Computed values

At the r2SCAN level, alpha-MoZnO$_{4}$ shows an electron polaron level depth (E$_{CBM}$ − ε$_{pol}$) of 1.68 eV and a self-trapping energy of the electron polaron of 0.68 eV.

According to r2SCAN, scheelite-type MoCaO$_{4}$ [I4$_{1}$/a, tetragonal] has an electron polaron level depth (E$_{CBM}$ − ε$_{pol}$) of 1.74 eV and a self-trapping energy of the electron polaron of 0.71 eV.

At the r2SCAN level, pyrochlore-type Zr$_{2}$La$_{2}$O$_{7}$ shows an electron polaron level depth (E$_{CBM}$ − ε$_{pol}$) of 2.26 eV, a self-trapping energy of the electron polaron of 0.87 eV and a depth of the small electron polaron state localised on zirconium of 2.26 eV.

According to r2SCAN, Sc$_{4}$Ra$_{3}$O$_{9}$ [R-3m, rhombohedral] has an electron polaron level depth (E$_{CBM}$ − ε$_{pol}$) of 0.91 eV, a self-trapping energy of the electron polaron of 0.15 eV and a depth of the small electron polaron state localised on scandium of 0.91 eV.

According to r2SCAN, Ba$_{3}$Si$_{6}$O$_{9}$N$_{4}$ [P3, trigonal] has an electron polaron level depth (E$_{CBM}$ − ε$_{pol}$) of 2.56 eV, a self-trapping energy of the electron polaron of 0.82 eV and a self-trapping energy E$_{ST}$ of an electron polaron on a metal or metalloid atom of 0.82 eV.

According to r2SCAN+rVV10, NbInO$_{3}$ [R-3, rhombohedral] has an electron polaron level depth (E$_{CBM}$ − ε$_{pol}$) of 1.18 eV, a self-trapping energy of the electron polaron of 0.52 eV and a depth of the small electron polaron state localised on niobium of 1.18 eV.